Calculated properties

At the PET-OMat-S (machine-learned potential) level, rhombohedral CoNi₂Mn in R-3m shows an average volume per atom of 10.8 A^3/atom. According to r²SCAN, hexagonal In₂GaAlO₆ in P-6m2 (biaxially strained by +1.6% in the (0001) plane) has a lowest zone-center optical phonon frequency (negative if imaginary) of 92.25 1/cm, a lattice thermal conductivity (κxx + κyy + κzz)/3 at room temperature of 18.07 W/mK, a lattice thermal conductivity perpendicular to the c axis at room temperature of 18.63 W/mK, a lattice thermal conductivity parallel to c (300 K) of 16.97 W/mK and an isotopically pure lattice thermal conductivity κ_pure at room temperature, averaged over x, y and z of 18.13 W/mK. At the r²SCAN level, RbLi2InBr5Cl in P1 (at 1 GPa) shows an average volume per atom of 30.2 A^3/atom. At the SOGGA level, tetragonal Sc₂RuPt in P4/mmm (biaxially strained by +3% in the (100) plane) (remark: doubtful) shows a near-Fermi-level density of states (DOS, window half-width ≈ 0.2 eV) of 0.247 states/eV per atom and a mean Fermi velocity ⟨vF⟩ of 4.980 10⁵ m/s. According to HSE, InAlSe3 in Cc has a calculated Eg of 2.19 eV. At the r²SCAN+D3(BJ)-ATM level, MgBi2O6 in P-31m shows an average volume per atom of 12.8 A^3/atom. At the AM05 level, monoclinic strontium orthoplumbate in P2₁/m (remark: doubtful) shows a direction-averaged hole mass mh (harmonic mean) of 2.882 m₀. According to r²SCAN, tetragonal SrZnPdGe₂ in I-4m2 (cell parameters taken from SrMgPdGe₂) has an e-ph resistivity at room temperature (I ∥ ab) of 28.31 micro-ohm cm, a phonon-limited resistivity along the c axis at room temperature of 26.08 micro-ohm cm, an electron-phonon coupling constant λ of 0.510 and an electronic mean free path ℓ at room temperature of 6.287 nm. According to r²SCAN, tetragonal Pb₂CdSSe₂ in I4mm has a formation energy of -0.66 eV atom⁻¹. At the LDA level, HfSnPtS6 in P3m1 (remark: doubtful: it includes the strain energy of another functional's geometry) shows a formation energy of -0.91 eV atom⁻¹. According to MACE-MPA-0 (machine-learned potential), tetragonal Ba₄Co₂Ag₂CN in I4/mmm has an average volume per atom of 25.1 A^3/atom. According to HSEsol, orthorhombic InGaAl₂P₄ in Amm2 (biaxially strained by +0.5% in the (001) plane) has a calculated min. direct gap of 2.096 eV. According to SevenNet-0 (machine-learned potential), rhombohedral K₃RbCdAs₂ in R3m has an average volume per atom of 41.1 A^3/atom. According to HSE, monoclinic HgZn₂CdSSe₃ in Cm (biaxially strained by -0.75% in the (001) plane) has a distance from Zn to its farthest first-shell neighbor of 2.486 Å and an ε⊥ (normal to the (001) plane) of 0.807 %. According to r²SCAN, ferroelectric lithium metaniobate in R3c (sheared by +3.6% between the [0001] and [1-100] axes) has a strain energy of 2.522 meV per atom and a shear stress component of 2.130 GPa. At the rev-vdW-DF2 level, orthorhombic Ta₄GeSn₃ in Cmmm shows a near-Fermi-level density of states (DOS, window half-width ≈ 0.2 eV) of 0.585 states/eV per atom.